Computed values

potassium zinc antimonide (KZnSb) in P6$_{3}$/mmc, temperature: 300
functional: PET-MAD
lattice thermal conductivity along the most conductive direction at 300 K from the Boltzmann transport equation with a machine-learned potential: 4.75 W/(m·K)
κ$_{L}$ along the lowest-κ direction at 300 K (MLIP, BTE): 1.20 W/(m·K)
anisotropy factor κ$_{lat}$(max)/κ$_{lat}$(min) at T = 300 K from the BTE with MLIP force constants: 3.96
κ$_{L}$,avg (300 K, isotopically pure, BTE, MLIP): 3.64 W/(m·K)
phonon ⟨Γ/ω⟩ at 300 K (MLIP, BTE): 1.7 %
κ-weighted median phonon MFP (MLIP, BTE, 300 K): 23.8 nm